Fe$_{2}$Co$_{3}$PdPt [Cm, monoclinic] by r2SCAN → theoretical band gap 0.00 eV
Hf$_{2}$WSi$_{2}$(101) slab [P4/mbm, tetragonal], slab thickness = 13.0 Å by PBEsol → density of states within about 0.2 eV of the Fermi level 0.472 states/eV per atom